DFT results

[HSE] SrPtAs in I4₁md: density of electronic states g(E) within roughly 0.2 eV on either side of the Fermi level = 0.310 states/eV per atom
[DFT-LDA] Mn₃Co₅ in Pmm2: net spin moment = 0.44 μ_B/atom
[PBEsol+SOC] UCuP2 in I4/mmm (remark: doubtful): density of electronic states g(E) within roughly 0.4 eV on either side of the Fermi level = 1.253 states/eV per atom, maximum local spin moment = 1.059 μB, magnitude of the largest atomic orbital magnetic moment = 1.223 μB
[GGA-PBEsol] Ba₄Mg₂RhCu in P-6m2, neutral rhodium-on-magnesium antisite (Rh(Mg)) (next to 3 Rh), 32-atom cell, chemical potentials of the pure elements (remark: doubtful): E_form = 0.31 eV
[rigid-ion Morse (force field)] Ba3SrSn2O8 in Amm2: bulk elastic modulus = 102 GPa
[HISS] Ca2PtP in Amm2, (010) surface, 4.3 Å film: workfunction = 2.14 eV
[DFT-LDA] CaAsSe₃ in P1, antimony-on-selenium substitution (Sb(Se)) (site 4 of 6), 1 of 18 replaced (remark: doubtful: it includes the strain energy of another functional's geometry): substitution energy = 1.25 eV
[r²SCAN] Ba₂YZrO₆ in C2/m, neutral oxygen vacancy defect (Vac(O)) (5-fold site), supercell of 30 atoms: density of electronic states g(E) within roughly 0.4 eV on either side of the Fermi level = 0.640 states/eV per atom
[r²SCAN] Mg2Cd3STe4 in Imm2: unit-cell edge length a = 4.516 Å, unit-cell edge length b = 22.60 Å, length of lattice vector c = 6.312 Å, mass per unit volume = 4.785 g cm⁻³, mean nearest-neighbor separation = 2.682 Å, average distance from Mg to the nearest atom = 2.453 Å
[rev-vdW-DF2] Zr₄PtGa (100) in I422, slab thickness = 13.3 Å: workfunction = 3.50 eV
[GGA-PBEsol] TiPo (10-10) in P6₃/mmc, slab thickness = 6.5 Å: E_surf = 0.23 J m-2
[r2SCAN+SOC] BaRh2GaAs in I4mm (remark: doubtful: it includes the strain energy of another functional's geometry): E_f = -0.88 eV/atom
[HSE] PdAu₃Cu₂In₃ (10-10) in P-62m, slab thickness = 6.6 Å: density of electronic states g(E) within roughly 0.2 eV on either side of the Fermi level = 0.303 states/eV per atom
[MACE-MPA-0 (machine-learned potential)] Ni₃Si (100) in I4/mmm, slab thickness = 8.7 Å: E_surf = 2.52 J m-2
[HSE03] Lu₂PbCl₂ in R-3m, free-standing 2D crystal, 1 monolayer: computed band-gap energy = 0.15 eV
[PET-OMat-S (machine-learned potential)] MoWFe₄Pt₆ in I4/mmm: shear sound speed (polycrystalline) = 2.526 km/s, elastic-constant Debye temperature T_D = 343.9 K